{"formula": "Pt2Al3", "sg": "P-3m1, no. 164", "case": "V_Al defect, site of multiplicity 1 and symmetry -3m.", "xc": "r2SCAN + dilute-defect thermodynamics with r2SCAN vibrations", "remark": "this method missed its lab check on diffusion in compounds", "log₁₀ of the thermal-equilibrium defect concentration per lattice site at 400 °C at exact stoichiometry": -13.4, "log10 of the equilibrium defect concentration per lattice site at 400 °C with 0.2 at.% excess Al": -17.7, "log10 of the equilibrium defect concentration per lattice site at 400 °C with 0.2 at.% excess Pt": -7.9}
{"formula": "RhSi", "sg": "Pnma, no. 62", "case": "Si_Rh defect", "xc": "PBEsol + dilute-defect thermodynamics with r2SCAN vibrations", "remark": "not checked against measurements", "log₁₀ of the thermal-equilibrium defect concentration per lattice site at 400 °C at exact stoichiometry": -20.6, "log10 of the equilibrium defect concentration per lattice site at 400 °C with 0.2 at.% excess Rh": -38.7, "log10 of the equilibrium defect concentration per lattice site at 400 °C with 0.2 at.% excess Si": -2.7}
{"formula": "RhAl", "sg": "Pm-3m", "case": "interstitial Al, Al-Al dumbbell on Al's site, oriented about ⟨01-1⟩", "xc": "RPBE + dilute-defect thermodynamics with r2SCAN vibrations", "remark": "not checked against measurements", "log₁₀ of the thermal-equilibrium defect concentration per lattice site at 400 °C at exact stoichiometry": -47.8, "log10 of the equilibrium defect concentration per lattice site at 400 °C with 0.2 at.% excess Al": -43.1, "log10 of the equilibrium defect concentration per lattice site at 400 °C with 0.2 at.% excess Rh": -52.5}
{"formula": "Ni5Al3", "sg": "Cmmm, no. 65", "case": "V_Ni defect, site of multiplicity 4 and symmetry 2mm, with the a axis shorter than b", "xc": "PBEsol + dilute-defect thermodynamics with r2SCAN vibrations", "remark": "the same calculation in r2SCAN missed its lab check on diffusion in compounds", "log₁₀ of the thermal-equilibrium defect concentration per lattice site at 400 °C at exact stoichiometry": -7.7, "log10 of the equilibrium defect concentration per lattice site at 400 °C with 0.2 at.% excess Al": -7.2, "log10 of the equilibrium defect concentration per lattice site at 400 °C with 0.2 at.% excess Ni": -8.1}
{"formula": "Al3Zr", "sg": "I4/mmm", "case": "Al on Zr's site, D023 structure", "xc": "PBEsol + dilute-defect thermodynamics with r2SCAN vibrations", "remark": "not checked against measurements", "log₁₀ of the thermal-equilibrium defect concentration per lattice site at 400 °C at exact stoichiometry": -12.8, "log10 of the equilibrium defect concentration per lattice site at 400 °C with 0.2 at.% excess Al": -2.7, "log10 of the equilibrium defect concentration per lattice site at 400 °C with 0.2 at.% excess Zr": -21.7}
{"formula": "TaSi2", "sg": "P6_222, no. 180", "case": "V_Si defect", "xc": "RPBE + dilute-defect thermodynamics with r2SCAN vibrations", "remark": "the same calculation in r2SCAN missed its lab check on diffusion in compounds", "log₁₀ of the thermal-equilibrium defect concentration per lattice site at 400 °C at exact stoichiometry": -12.8, "log10 of the equilibrium defect concentration per lattice site at 400 °C with 0.2 at.% excess Si": -18.1, "log10 of the equilibrium defect concentration per lattice site at 400 °C with 0.2 at.% excess Ta": -6.6}
{"formula": "LaSi2", "sg": "I4_1/amd, no. 141", "case": "Si_La defect", "xc": "r2SCAN + dilute-defect thermodynamics with r2SCAN vibrations", "remark": "not checked against measurements", "log₁₀ of the thermal-equilibrium defect concentration per lattice site at 400 °C at exact stoichiometry": -9.3, "log10 of the equilibrium defect concentration per lattice site at 400 °C with 0.2 at.% excess La": -20.1, "log10 of the equilibrium defect concentration per lattice site at 400 °C with 0.2 at.% excess Si": -4.0}
{"formula": "Al6Re", "sg": "Cmcm, no. 63", "case": "Re_i defect, Re-Al dumbbell on Al's site, oriented about ⟨-112⟩", "xc": "PBEsol + dilute-defect thermodynamics with r2SCAN vibrations", "remark": "not checked against measurements", "log₁₀ of the thermal-equilibrium defect concentration per lattice site at 400 °C at exact stoichiometry": -17.8, "log10 of the equilibrium defect concentration per lattice site at 400 °C with 0.2 at.% excess Al": -24.6, "log10 of the equilibrium defect concentration per lattice site at 400 °C with 0.2 at.% excess Re": -10.1}